{"formula": "V2Ir9Zn", "sg": "P4/mmm", "xc": "SOGGA", "density of states within about 0.4 eV of the Fermi energy [states/eV per atom]": 0.768}